Calculated properties

bare NiSi(010), in the setting Pnma, whose b is the shortest axis, Ni atom (bonded to 4 C, and to Si and 2 Ni of the surface) of intact adsorbed Ni(CO)4, coverage 0.89 per nm² | RPBE ΔSCF on r²SCAN+rVV10 geometries (remark: not checked against measurements; the thin slab distorts; the surface is metastable, as it has a lower form; partly dissociated, with a bond stretched by over 18%; at best metastable, as a reacted form is lower; less sure for a transition metal in a compound) | XPS chemical shift of Ni 2p3/2 vs. Ni bonded to 4 C in Ni(CO)4(g) (adsorbate-free surface work function added): -3.07 eV